Simulation summary

[DD-PBE0 on HSE06 geometries] 4H-silicon carbide [P6₃mc, #186], carbon interstitial complexed with a carbon interstitial, 4H polytype, charge +1, spin 1/2, about Cs symmetry, nucleus: C with 2 C at 1.32 to 1.39 Å and 1 Si at 1.78 Å, part of the defect and with the most spin: A_iso(¹³C) = 6.24 MHz, b(¹³C) (where A∥ = a + 2b) = 25.1 MHz, spin density integrated over the atom's Voronoi cell = 0.198 electrons